Simulation summary

RPBE gives Ti substituting for Si at the coincidence interface of C54 TiSi2(001) with Ru(0001) (one antisite atom per 0.79 nm², matched at 1:3 surface cells, rotated by 29.9°, Ru strained by 2% and 1.4%, with a the shortest axis and c the longest) (remark: the same calculation in r2SCAN missed its lab check; an idealized interface, with no sites tried inside the Ru; the conductor would break within itself first) a Rice–Wang ΔW_sep per antisite atom, antisite on the TiSi₂ fracture surface (negative = embrittling) of -0.75 eV.
r2SCAN gives Ru-substituting Al at the [001] symmetric tilt Σ5 (210) grain boundary in CsCl-type RuAl (boundary-plane supercell of 1.19 nm² containing one antisite atom) (remark: not checked against measurements; the host has moments that may be an artifact) a Rice-Wang strengthening energy per antisite atom (positive = strengthening, negative = embrittling), antisite atom at its most stable site on either fracture surface of -0.65 eV, a change in the work of separation per unit area, antisite atom at its most stable site on either fracture surface of -0.09 J/m^2 and a free-surface segregation energy in RuAl, antisite at its most stable site on either fracture surface, referenced to a bulk substitutional site (negative if bound) of -2.25 eV.
PBEsol predicts that substitutional Ru on Al sites at the RuAl(110)/TiN(111) interface (Ti-terminated TiN) (one antisite in an interface area of 1.64 nm², surface-cell ratio 13:21, relative rotation 11.3°, mismatch accommodated in TiN (1.7%, -1.2%)) (remark: the same calculation in r2SCAN missed its lab check; an idealized interface, with no sites tried inside the TiN; the conductor would break within itself first) has a Rice–Wang ΔW_sep per antisite atom, antisite on the TiN fracture surface (negative = embrittling) of 2.30 eV.
r2SCAN predicts that W-for-Si substitution at the (112)[11̄0] symmetric tilt grain boundary in WSi₂ with the C11b structure (boundary-plane supercell of 0.82 nm² containing one antisite atom) (remark: not checked against measurements) has a Rice-Wang strengthening energy per antisite atom (positive = strengthening, negative = embrittling), antisite atom remaining in its as-cleaved surface site of 0.19 eV, a change in the work of separation per area (antisite atom left where the cleavage finds it) of 0.04 J/m² and a free-surface segregation energy from a substitutional site in bulk WSi2 (negative if bound) (antisite atom left where the cleavage finds it) of -2.58 eV.
rev-vdW-DF2 predicts that Sc substituting for Al at the coincidence interface of Al3Sc(111) with two sheets of graphene (one antisite atom every 0.87 nm², supercell of 3:16 surface cells, 30° in-plane rotation, 1.8% and 1.8% strain on the graphene side) (remark: the same calculation in r2SCAN missed its lab check; an idealized interface, with no sites tried inside the graphene) has a Rice–Wang ΔW_sep per antisite atom, antisite on the Al₃Sc fracture surface (negative = embrittling) of 0.58 eV.
RPBE predicts that Ti substituting for Si at the metastable form of the coincidence interface of C54 TiSi2(001) with N-terminated TiN(111) (1 antisite per 1.38 nm², 7:19 surface-cell coincidence, twist 4.2°, TiN strain -3.1% and -3.6%, axes set so that a < b < c) (remark: the same calculation in r2SCAN missed its lab check; an idealized interface, with no sites tried inside the TiN; the clean interface may be only metastable; the fracture surfaces are metastable; the host has moments that may be an artifact; the conductor would break within itself first) has a Rice–Wang ΔW_sep per antisite atom, antisite on the TiSi₂ fracture surface (negative = embrittling) of 1.63 eV.
RPBE predicts that Si substituting for Ti at the coherent interface of C54 TiSi2(001) with O-terminated α-quartz SiO2(0001) (one antisite atom per 0.59 nm², matched at 1:1 surface cells, rotated by 0.1°, SiO2 strained by -2.9% and -3.4%, with a the shortest axis and c the longest) (remark: the same calculation in r2SCAN missed its lab check; an idealized interface, with no sites tried inside the SiO2; the conductor would break within itself first; the fracture surfaces are metastable; the bare oxygen-rich face may have a lower form) has a Rice–Wang ΔW_sep per antisite atom, antisite on the TiSi₂ fracture surface (negative = embrittling) of -1.41 eV.
RPBE predicts that Si substituting for Co at the coincidence interface of Si-terminated CoSi2(111) with N-terminated wurtzite AlN(000-1) (one antisite in an interface area of 1.10 nm², surface-cell ratio 9:13, relative rotation 13.9°, mismatch accommodated in AlN (0.7%, 0.7%)) (remark: the same calculation in r2SCAN missed its lab check; an idealized interface, with no sites tried inside the AlN; the conductor would break within itself first; includes a transfer of charge that parted faces wouldn't have) has a Rice–Wang ΔW_sep per antisite atom, antisite on the AlN fracture surface (negative = embrittling) of -3.01 eV.
r2SCAN predicts that Al substituting for Sc at the coincidence interface of Al₃Sc(111) with Ti-terminated TiN(111) (one antisite in an interface area of 0.87 nm², surface-cell ratio 1:4, relative rotation 0°, mismatch accommodated in TiN (-3.4%, -3.4%)) (remark: this method missed its lab check; an idealized interface, with no sites tried inside the TiN; the conductor would break within itself first) has a Rice–Wang ΔW_sep per antisite atom, antisite on the TiN fracture surface (negative = embrittling) of 1.51 eV and a change in the work of separation per unit area, antisite atom on the TiN fracture surface of 0.28 J/m^2.
PBEsol gives Si substituting for Co at the coincidence interface of Si-terminated CoSi2(111) with N-terminated WC-type TaN(0001) (one antisite in an interface area of 0.86 nm², surface-cell ratio 7:12, relative rotation 10.9°, mismatch accommodated in TaN (-2.2%, -2.2%)) (remark: the same calculation in r2SCAN missed its lab check; an idealized interface, with no sites tried inside the TaN; a lower structure may exist; the clean interface may be only metastable; the conductor would break within itself first; the fracture surfaces are metastable) a Rice–Wang ΔW_sep per antisite atom, antisite on the CoSi₂ fracture surface (negative = embrittling) of -0.26 eV.
r2SCAN gives Si substituting for Mo at the coincidence interface of tetragonal MoSi2(110) with N-terminated wurtzite AlN(000-1) (one antisite in an interface area of 0.71 nm², surface-cell ratio 4:9, relative rotation 0.1°, mismatch accommodated in AlN (-2.8%, -3.1%)) (remark: this method missed its lab check; an idealized interface, with no sites tried inside the AlN; the conductor would break within itself first; the fracture surfaces are metastable) a Rice–Wang ΔW_sep per antisite atom, antisite on the MoSi₂ fracture surface (negative = embrittling) of -1.97 eV and a change in the work of separation per unit area, antisite atom on the MoSi₂ fracture surface of -0.45 J/m^2.
r2SCAN predicts that Al substituting for Rh at the Σ5 (310)[001] symmetric tilt grain boundary in CsCl-type RhAl (one antisite atom per 0.84 nm²) (remark: not checked against measurements) has a Rice-Wang strengthening energy per antisite atom (positive = strengthening, negative = embrittling), antisite atom at its most stable site on either fracture surface of -1.96 eV, a change in the work of separation per unit area, antisite atom at its most stable site on either fracture surface of -0.37 J/m^2 and a free-surface segregation energy in RhAl, antisite at its most stable site on either fracture surface, referenced to a bulk substitutional site (negative if bound) of -3.98 eV.